Computed values

junction of (110)-oriented bcc Mo with (111)-oriented fcc Ir, the lowest in energy of 3 small samples, listed from the bottom up, matched at 14:15 surface cells, strained by up to 1.1%, each crystal's close-packed rows turned from the last one's by 11°, with about 25% of the atoms exchanged at random between the two interfacial planes by PBEsol + SOC + Landauer transport (remark: the same calculation in r2SCAN missed its lab check on sharp joins of pure metals; the mixing is imposed, and needn't be stable) => specific resistance (resistance × area) 0.961 fΩ m², electron reflection coefficient R (mean), bottom Mo side incidence 49.2 %, 1 − T̄ for electrons incident from the upper Ir (T̄ = mean transmission probability) 66.6 %, Landauer conductance per unit area 0.6021 ×10¹⁵ S/m²
clean Cu2O(111) surface, ordered monolayer of the carboxylic acid C13H26O2 (R-COOH → RCOO* + H*, R = dodecyl, H* on a surface anion) by BEEF-vdW on rev-vdW-DF2 geometries (remark: this kind of calculation missed its lab check; a non-stoichiometric surface may be more stable; at one density or more, not every molecule is bonded to the surface; at one density or more, protons moved, so the layer isn't quite the equation's product; at one density or more, includes a rearrangement of the surface) => packing density with the lower energy per molecule (3.23 vs. 4.84) 3.23 molecules/nm²
bixbyite diindium trioxide (Ia-3), substitutional Ni on the In site (Ni_In), on the In site with 6 O neighbours at a mean 2.18 Å, net spin 0 μB at charge +1 and 1 μB at charge 0 by DD-r2SCAN (remark: a lower electronic state was found; such values missed their lab check) => vertical emission energy for radiative electron capture at charge state +1 1.13 eV, Franck-Condon photoionization energy for electron release from charge 0 3.46 eV
CH2N/Ru(0001) adsorption system by r2SCAN+rVV10//rev-vdW-DF2 (remark: the same calculation in rev-vdW-DF2 missed its lab check) => energy of formation from CH4(g), NH3(g) and H2(g) 0.50 eV
amorphous In-Ga-Zn-O (In:Ga:Zn = 3:1:2), In atom (with a share of the trapped electrons; neighbours O at 2.19, 2.19 and 2.23 Å; H at 2.33 Å; nearest metal In at 3.02 Å; 2.1 Å from the defect) at an O vacancy holding one H (charge -1; as H on metal; the missing O was bonded to 2 In, 1 Ga and 1 Zn; nearest metals Zn at 1.9 Å, Ga at 2.0 Å, In at 2.1 Å, In at 2.4 Å and Ga at 3.4 Å) by LAK on r2SCAN geometries (remark: such values missed their lab check, which had only other elements; a learned potential made the glass; it may ionize in a larger cell; metals trap two of the electrons, and in HSE06 such forms are almost never as stable as charge +1; the sign means little, as η is near 1) => ¹¹⁵In quadrupolar coupling constant C_Q 148 MHz, asymmetry parameter η of the electric field gradient tensor 0.97
free-standing (011) slab of polar orthorhombic (Pca21) ZrO2 with 8 cation layers, polar axis c, 1×2 cell, with 1 × (F⁻ added on the positive face and O replaced by F on the negative face) per 76 Å² cell by PBEsol on r2SCAN+rVV10 geometries (remark: not checked against measurements; it may have no barrier to the lower form; only metastable) => vacuum level of the positively polarized surface relative to the negatively polarized surface 0.18 eV
addition MoO2Cl2(g) + SiH4(g) → MoO(SiH3)(OH)Cl2(g) by transition-state theory with Eckart tunneling on ωB97M-V//ωB97X-D3(BJ) (remark: not checked against measurements; may be far slower at low pressure) => log10(k_∞/k_coll) at 100 °C -28.2, log10(k_∞/k_coll) at 200 °C -23.2, log10(k_∞/k_coll) at 300 °C -19.9, log10(k_∞/k_coll) at 400 °C -17.5
polar orthorhombic (Pca21) HfO2 with Sn on 12.5% of the cation sites, stress-free, one quasi-random Hf28Sn4O64 cell, single domain, axis 1 the long one and 3 along the polarization as counted from fluorite by HSE06 (remark: not checked against measurements) => d33 -4.6 pm/V, d31 -15.9 pm/V, d32 -0.3 pm/V, d15 -8.9 pm/V, d24 3.3 pm/V, film piezoelectric modulus d33,f under substrate clamping, along c -6.04 pm/V
wurtzite polymorph of Zn0.67Mg0.33O missing 2.08% of its lattice oxygen with the resulting vacancies uncompensated, stress-free, one quasi-random Zn32Mg16O47 cell by r2SCAN+rVV10 (remark: not checked against measurements) => k_t^2 12.0 %
amorphous form of InGaZnO4, Ga atom (bonded to 4 O; 3.93 Å from the defect) at interstitial H (charge -1; as a hydroxyl; nearest metals Ga at 2.4 Å, Zn at 2.7 Å, In at 2.7 Å, Ga at 2.9 Å and Ga at 3.0 Å) by r2SCAN (remark: such values missed their lab check; a learned potential made the glass; metals trap two of the electrons, and in HSE06 such forms are almost never as stable as charge +1; includes a lasting rearrangement of the glass) => gallium-71 quadrupolar coupling C_Q 16.0 MHz, asymmetry parameter η of the electric field gradient tensor 0.57
the gas-phase reaction SiH3N(C(CH3)(NCH(CH3)2))(CH(CH3)2) → HiPr-amd + SiH2, HiPr-amd: N,N'-diisopropylacetamidine by optB88-vdW//PBE0-D3(BJ) (remark: not checked against measurements) => ΔH_rxn at 298 K 264.8 kJ/mol
inward diffusion of O at the Ru/Si-terminated CsCl-type RuSi(110) surface, the most weakly bound atom of an adsorbed layer of 5.5 O atoms/nm² (4 per cell), with the others left on the surface, from its most stable site on the surface to that 2.15 to 4.3 Å deep by RPBE + harmonic transition-state theory on rescaled rev-vdW-DF2 geometries and vibrations (remark: not checked against measurements; the layer reconstructs the surface, and other reconstructions may be lower) => log₁₀[k(200 °C)/s⁻¹] -28.0, log₁₀[k(300 °C)/s⁻¹] -20.9, log₁₀[k(400 °C)/s⁻¹] -15.9
monoclinic gallium sesquioxide, substitutional Fe on the Ga site (Fe_Ga), octahedral Ga site, charge +2, 3 unpaired electrons, no free-carrier scattering, 1e20 defects/cm³ by r2SCAN + T-matrix and Boltzmann transport (remark: this method missed its lab check on dopants that give free carriers; the defect's scattering is probably a little low; leaves out scattering by the defect's spin or reorientation; the change in the bonds probably reaches beyond the atoms calculated) => mode-averaged phonon-defect scattering rate at 1.5 THz with only the interatomic force constants (IFCs) perturbed 2.5 ns⁻¹, mode-averaged phonon-defect scattering rate at 2 THz with only the interatomic force constants (IFCs) perturbed 8.8 ns⁻¹, mode-averaged phonon-defect scattering rate at 3 THz with only the interatomic force constants (IFCs) perturbed 38 ns⁻¹, mode-averaged phonon-defect scattering rate at 4 THz with only the interatomic force constants (IFCs) perturbed 62 ns⁻¹, mode-averaged phonon-defect scattering rate at 6 THz with only the interatomic force constants (IFCs) perturbed 72 ns⁻¹
amorphous In-Ga-O with In:Ga = 1:2, metal with a share of the trapped electrons at interstitial H (charge -1; with two electrons trapped on metals) by HSE06 on r2SCAN geometries (remark: such values missed their lab check, which had only other elements; a learned potential made the glass; some sites may ionize in a larger cell; most sites include a lasting rearrangement of the glass; most sites are probably less stable than at charge +1) => mean magnitude of the ¹¹⁵In quadrupolar coupling constant C_Q over the 3 sites coordinated by 5 O 204 MHz
cyclo[CH(SiH2)CHCHCHCH]* → C5H5* + SiH2* on the Si-terminated (011) surface of MnP-type RhSi (b < a < c) by harmonic transition-state theory on rev-vdW-DF2 (remark: this method missed its lab check on barriers) => log10 of the forward rate constant in s⁻¹ at 200 °C 5.9, log10 of the forward rate constant in s⁻¹ at 300 °C 7.4, log10 of the forward rate constant in s⁻¹ at 400 °C 8.4, log10 of the reverse rate constant in s⁻¹ at 300 °C, per site at unit coverages 10.7
adsorbate-free Al(100), 1.27 nm² cell by rev-vdW-DF2//r2SCAN+rVV10 => work function Φ 4.44 eV
NH3 on the (101) surface of α-cristobalite SiO2 carrying 4.9 F atoms per nm², coverage 0.61 per nm², intact by HSE06-D3//r2SCAN+rVV10 (remark: not checked against measurements) => ΔE_ads (negative means binding) -0.31 eV
bare W(110), (cyclopentadienyl)tris(dimethylamido)hafnium adsorbed on a full inhibitor layer of butylamine (bound by BuNH2 → C4H10N* + ½ H2; 6.1 per nm²), 1.48 nm² cell by transition-state theory on optB88-vdW//r2SCAN+rVV10 (remark: not checked against measurements; with estimated vibrations) => log10(k_des/s⁻¹) for molecular desorption at 150 °C 10.8, log10(k_des/s⁻¹) for molecular desorption at 250 °C 12.4
second transition state in the aqueous cleavage of the Si-O bond of Si(SiH3)3-OH (a cluster model of silicon) by HF2⁻, 3 further explicit waters, etchant at 1 mol/L, associative path; at this point: Si-O breaks and H transfer by B3LYP-D4/C-PCM => length of the Si–O bond to the leaving group 2.008 Å, imaginary frequency magnitude 79 cm^-1
α-Al2O3 (R-3c), C on O's site next to a vacancy of O, in its lowest form at each charge by r2SCAN (remark: not checked against measurements) => defect relaxation volume in charge state +1 at E_F = E_VBM 7.8 Å³, relaxation volume ΔV_rel of the +1 charge state, Fermi energy at the conduction band edge 15.7 Å³
B6C (Cmcm) by r2SCAN+rVV10//rev-vdW-DF2 (remark: not checked against measurements) => harmonic-level free energy change on formation from the elements at 200 °C -0.048 eV per atom, harmonic-level free energy change on formation from the elements at 300 °C -0.048 eV per atom, harmonic-level free energy change on formation from the elements at 400 °C -0.049 eV per atom
zinc blende Ge0.5Si0.5, substitutional Cd on the Si site (Cd_Si) by DD-RSH-CAM (remark: a charge may not be stable; a less sure level) => donor level (+/0) above E_v 0.11 eV, donor level (+/0) below E_c 0.89 eV, acceptor level (0/−) above E_v 0.47 eV, acceptor level (0/−) below E_c 0.54 eV
amorphous In-Ga-Zn-O (In:Ga:Zn = 4:1:1), In atom (bonded to 6 O; 4.00 Å from the defect) at an O vacancy holding one H (charge +1; as H on metal; the missing O was bonded to 1 In and 2 Ga; nearest metals Ga at 1.8 Å, In at 2.3 Å, Ga at 2.7 Å, In at 3.6 Å and In at 3.6 Å) by LAK on r2SCAN geometries (remark: such values missed their lab check, which had only other elements; a learned potential made the glass) => ¹¹⁵In quadrupolar coupling constant C_Q 170 MHz
gas-phase reaction Hf(OiPr)4 + H2S → Hf(OiPr)3(SH) + iPrOH by ωB97M-V//PBE0-D3(BJ) (remark: not checked against measurements; the saddle lies below the separated products; the barrier from the reactants' complex may be much higher) => Δ‡H (one step, 298 K, from separated reactants) 8.0 kJ/mol, single-step activation free energy from separated reactants at 298 K and 1 bar 62 kJ/mol, single-step activation free energy from separated reactants at 500 K and 1 bar 99 kJ/mol, single-step activation free energy from separated reactants at 700 K and 1 bar 135 kJ/mol
V_OH defect (one H inside an O vacancy) in a-In-Ga-Zn-O with In:Ga:Zn = 1:3:6, charge -1, with H bonded to Zn at 1.62 Å, Zn at 1.69 Å, and 2.41 Å from the nearest O by r2SCAN (remark: a learned potential made the glass; this method's wavenumbers just missed their lab check) => highest harmonic wavenumber of H 1766 cm^-1, Bader charge of the hydrogen atom -0.43 e
ZnO (space group P63mc) with 2.08% H occupancy of the O sites (8.8×10²⁰ H atoms per cm³), periodic array of neutral dopants, at the undoped r2SCAN lattice, site symmetry 3m by r2SCAN (remark: not checked against measurements; another form is close in energy, and other methods may prefer it) => difference in Fermi level depth in the conduction band (with SOC minus without, undoped host, rigid bands, equal electron count) 0.000 eV
the aqueous oxidation of the Si-H bond of Si(OH)-H on an edge of a ten-atom cage cut from silicon and capped with H, as on a (100) face (a cluster model of silicon) by peracetic acid, 3 further explicit waters, etchant at 1 mol/L, multistep oxidation by ωB97M-V/C-PCM//B3LYP-D4 (remark: this method missed its lab check; the change with temperature is unreliable) => log10 of the pseudo-first-order Eyring rate constant per bond in s⁻¹ at 80 °C and 1 mol/L etchant -5.0
YF3(010), reaction Y(OCH3)* + 2 F* → Y vacancy + YF2(OCH3)(g) at a top Y atom (originally bonded to 8 F), 1.66 nm² cell by rev-vdW-DF2//r2SCAN+rVV10 (remark: not checked against measurements) => E_des(etch product) 5.64 eV
Σ51 (117)[1-10] symmetric tilt grain boundary in bcc Mo by PBEsol (remark: not checked against measurements) => work of separation, W_sep 5.01 J/m2
m-hafnium(IV) oxide, substitutional Mn on the Hf site (Mn_Hf), net spin 5 μB at charge +2 and 4 μB at charge +1 by DD-r2SCAN (remark: the spin is unsure; the host itself traps this carrier about as well) => double donor level (2+/+) above E_v 0.78 eV, double donor level (2+/+) below E_c 5.80 eV
α-gallium mononitride, substitutional Fe on the Ga site (Fe_Ga), charge 0, spin 5/2, about C3v symmetry, nucleus: Ga with 4 N at 1.95 Å, 3.18 Å from the atom with the most spin, mean of 3 alike by HSE06 => e²qQ/h for ⁶⁹Ga 2.20 MHz, η_Q 0.47, ∫(ρ↑ − ρ↓) dV over the atom's Voronoi cell 0.009 electrons, s-orbital spin population in the atom's PAW sphere 0.001 electrons, p-orbital spin population in the atom's PAW sphere 0.005 electrons, d-projected spin magnetization within the atom's PAW sphere 0.003 electrons
transition state 1 in the aqueous-phase Si–O scission of the SiO2 model cluster Si(OSiH3)3-OH by H2SO4, 3 further explicit waters, etchant at 1 mol/L, its parts already together, associative path; at this point: Si-O forms and H transfer by B3LYP-D4/C-PCM => length of the Si–O bond to the leaving group 1.785 Å, imaginary frequency magnitude 128 cm^-1, interatomic distance r(Si-O) for the developing bond 2.160 Å, entering group–reaction centre–leaving group angle 179 °